AgCu2Sn in Cmcm | DFT-LDA (remark: doubtful: it includes the strain energy of another functional's geometry) | ΔH$_{f}$ 0.07 eV/atom
SnSSe in P2$_{1}$/m, atomically thin sheet, thickness 1 layer | PET-MAD-S 1.6+D3(BJ) (machine-learned potential) | ΔH$_{f}$ -0.44 eV/atom
ordered Sn$_{0.5}$Ge$_{0.5}$SSe in Pm, atomically thin sheet, thickness 1 layer | rev-vdW-DF2 | ΔH$_{f}$ -0.22 eV/atom
MnFeAs in P$\bar{6}$2m | SevenNet-l3i5 (machine-learned potential) | ΔH$_{f}$ -0.26 eV/atom